Simulation summary

[vdW-DF2] SiMe4 adsorbed on bare Rh(111), 1.01 intact molecules per nm² (remark: the same calculation in r2SCAN+rVV10 missed its lab check): adsorption energy, negative when adsorption is favourable = -0.43 eV
[rev-vdW-DF2] Si(OEt)4 adsorbed on bare Mo(110), coverage 0.89 per nm², intact (remark: the same calculation in r2SCAN+rVV10 missed its lab check; partly dissociated, with a bond stretched by over 18%): adsorption energy, negative when adsorption is favourable = -2.06 eV
[RPA+rSE@PBEsol//r2SCAN+rVV10] AlMe2Cl adsorbed on hydroxylated α-Al2O3(0001), with 15.3 bridging OH per nm², coverage 0.73 per nm², intact (remark: not checked against measurements; counts from the monomer, though the vapour can be largely dimers): adsorption energy, negative when adsorption is favourable = -1.87 eV
[vdW-DF2] SiH₄ adsorbed on bare W-terminated WC(0001), 1.14 intact molecules per nm² (remark: the same calculation in r2SCAN+rVV10 missed its lab check; at best metastable, as a reacted form is lower in r2SCAN+rVV10): adsorption energy, negative when adsorption is favourable = -1.55 eV
[optB88-vdW//rev-vdW-DF2] Ni(dmap)2 adsorbed on Si-terminated NiSi2(111), dmap: 1-dimethylamino-2-propoxide (remark: the same calculation in rev-vdW-DF2 missed its lab check): surface binding energy of the adsorbate, Eb (negative if bound) = -1.69 eV, formation energy (reference states: Ni(s), CH₄(g), H₂O(g), NH₃(g), H₂(g)) = 7.86 eV
[rev-vdW-DF2] MoO₂Cl₂ adsorbed on the silicon-terminated (112) face of tetragonal MoSi₂ already covered with 19.4 molybdenum atoms per square nanometer, cell cross-section 1.24 nm^2 (remark: this method missed its lab check on clean surfaces; the surface itself rearranges; an adsorbed state may be short-lived; it may split as it lands): surface binding energy of the adsorbate, Eb (negative if bound) = -7.00 eV
[r2SCAN+rVV10] CF4 adsorbed on hydroxylated wurtzite ZnO(10-10), with 3.0 terminal OH, 3.0 bridging OH and 3.0 H2O per nm², coverage 0.75 per nm², intact (remark: not checked against measurements): adsorption energy, negative when adsorption is favourable = -0.31 eV
[rev-vdW-DF2//r2SCAN+rVV10] MoO2Cl2 adsorbed on bare MgO(100), coverage 0.71 per nm², intact (remark: not checked against measurements; a bond of the surface opens): adsorption energy, negative when adsorption is favourable = -1.48 eV
[ωB97M-V//r2SCAN+rVV10] acetylacetone (enol) adsorbed on Si0.5Ge0.5(100), with OH on each dimer's Si and H on its Ge, on alternate sides of the row, 0.82 intact molecules per nm² (remark: not checked against measurements; one random arrangement of the alloy; at best metastable, as a reacted form is lower in r2SCAN+rVV10): adsorption energy, negative when adsorption is favourable = -0.88 eV
[ωB97M-V//r2SCAN+rVV10] CoCp(CO)2 adsorbed on α-quartz SiO2(0001) with 9.7 geminal silanols per nm², 0.70 intact molecules per nm² (remark: the same calculation in r2SCAN+rVV10 missed its lab check): adsorption energy, negative when adsorption is favourable = -0.54 eV
[ωB97M-V//r2SCAN+rVV10] F adatom on H-terminated Si(100)(2×1), both atoms of each dimer bearing one H, adsorbate surface density 0.85 × 10¹⁸ m⁻² (remark: not checked against measurements; a bond of the surface opens): adsorption energy, negative when adsorption is favourable = -3.64 eV, E_ads (vs. ½ F₂) = -2.82 eV
[rev-vdW-DF2] iPrOH adsorbed on Ru(0001), with a full layer of H in fcc hollows, 0.99 intact molecules per nm² (remark: not checked against measurements): adsorption energy, negative when adsorption is favourable = -0.36 eV
[r2SCAN+rVV10] WOCl4 adsorbed on bare Ge(100), with buckled dimers (p(2×2)), coverage 0.78 per nm², intact (remark: this method missed its lab check; at best metastable, as a reacted form is lower in r2SCAN+rVV10): adsorption energy, negative when adsorption is favourable = -1.54 eV
[ωB97M-V//r2SCAN+rVV10] atomically adsorbed oxygen on bare β-Si₃N₄(101̄0), adsorbate surface density 0.76 × 10¹⁸ m⁻² (remark: not checked against measurements; a bond of the surface opens): adsorption energy, negative when adsorption is favourable = -5.78 eV, E_ads (vs. ½ O₂) = -3.11 eV
[rev-vdW-DF2//r2SCAN+rVV10] CO adsorbed on GaN(0001), with NH2 on three in four of the top Ga atoms and NH3 on the rest, coverage 0.95 per nm², intact (remark: not checked against measurements; the slab has an unscreened polarization field): adsorption energy, negative when adsorption is favourable = -0.11 eV
[RPBE-D3//r2SCAN+rVV10] BF₃ adsorbed on monolayer MoS₂ (freestanding), 0.72 intact molecules per nm² (remark: not checked against measurements): adsorption energy, negative when adsorption is favourable = -0.19 eV
[optB88-vdW//rev-vdW-DF2] surface-bound W(C₆H₆)₂ on silicon-terminated tetragonal WSi₂(112) (remark: the same calculation in rev-vdW-DF2 missed its lab check): surface binding energy of the adsorbate, Eb (negative if bound) = -1.38 eV, formation energy E_f with respect to solid tungsten and gaseous CH₄ and H₂ = 13.81 eV
[RPBE//rev-vdW-DF2] cyclo[CH₂CH₂CH₂CH₂CH₂]* on Si-terminated TiSi(210) (b < c < a setting) (remark: the same calculation in rev-vdW-DF2 missed its lab check): surface binding energy of the adsorbate, Eb (negative if bound) = 0.23 eV, formation energy ΔEf with respect to gaseous CH₄ and H₂ = 4.34 eV
[HSE06-D3//r2SCAN+rVV10] NH₂ on the clean rutile TiO₂(110) surface, 0.87 intact molecules per nm² (remark: not checked against measurements; depends on the slab's thickness): adsorption energy, negative when adsorption is favourable = -1.22 eV
[rev-vdW-DF2//r2SCAN+rVV10] RuCp2 adsorbed on a free monolayer of h-BN, 0.74 intact molecules per nm² (remark: not checked against measurements): adsorption energy, negative when adsorption is favourable = -0.42 eV
[rev-vdW-DF2] CoH(PF₃)₄ adsorbate on the Co/Si-terminated CoSi(100) slab with a pre-existing Si adlayer of 12.8 atoms nm⁻², cell cross-section 1.56 nm^2 (remark: this method missed its lab check on clean surfaces): surface binding energy of the adsorbate, Eb (negative if bound) = -0.69 eV, shift in adsorption energy vs. the clean surface (positive if weaker) = 0.03 eV
[RPBE//rev-vdW-DF2] [Al(N(CH₃)₂)2I] adsorbed on a γ-TiAl(110) slab terminated by Al atoms (remark: the same calculation in rev-vdW-DF2 missed its lab check): surface binding energy of the adsorbate, Eb (negative if bound) = -1.40 eV, formation energy (reference states: Al(s), CH₄(g), NH₃(g), HI(g), H₂(g)) = 1.90 eV
[r2SCAN+rVV10] benzene adsorbed on bare W(110), 0.88 intact molecules per nm² (remark: this method missed its lab check): adsorption energy, negative when adsorption is favourable = -2.93 eV
[r2SCAN+rVV10] OH on β-Ga₂O₃(010) with a fluorinated surface of 2.9 terminal and 8.7 bridging F per nm², 0.73 intact molecules per nm² (remark: not checked against measurements; the surface is metastable, as it has a lower form): adsorption energy, negative when adsorption is favourable = -1.47 eV